Computed values

We ran HSEsol on In8As7PS32 (space group I-4) and found that its calculated E_g^SOC is 2.99 eV, its calculated density is 3.43 g/cm³ and its energy above the convex hull of competing phases is 66 meV per atom.
We ran r2SCAN+rVV10 on Na2Pb3I8 (space group C2/m) and found that its net magnetization is 0.00 Bohr magnetons per atom.
When CsDyZnO3 (space group Cmcm) is calculated with HSE06 hybrid DFT (remark: 4f moments left out), the net magnetization is 0.00 Bohr magnetons per atom.
We ran the study of doping limits (r2SCAN, against HSE06's band edges) on KSnO(AsO4) (space group Pna21) and found that its n-type doping limit below the conduction band minimum is -0.07 eV.
We ran r2SCAN meta-GGA on MnF3 (space group R-3c) and found that its maximum atomic magnetic moment μ_max is 3.35 μB, its net magnetization is 0.86 T, its absolute DOS spin polarization at E_F is 100 % and its energy by which FM order is favored over the best competing order is 22.6 meV per magnetic atom. When MnF3 (monoclinic, C2/c) is measured, the ordered moment is 4 μB (for Mn, 4.2 K).
When the C interstitial in Bi4As2S3 (space group P-3m1) is calculated with a hydrogen-like model (on r2SCAN+rVV10's band mass) (remark: a hydrogen-like estimate), the donor energy level below the bottom of the conduction band is 0.00 eV and the deepest defect level measured from the nearest band edge is 0.02 eV.
We ran r2SCAN meta-GGA on DyS (space group P6_3/mmc) and found that its mean atomic volume is 21.0 Å³/atom.
We ran r2SCAN, against HSE06's band edges on In on Ge's site in GaGeO3 (space group P-31m) and found that its donor energy level below the bottom of the conduction band is 2.84 eV, its acceptor level position above E_v is 1.27 eV, its deepest defect level measured from the nearest band edge is 1.27 eV, its defect emission peak energy is 1.68 eV and its classical barrier for nonradiative carrier capture is 0.72 eV.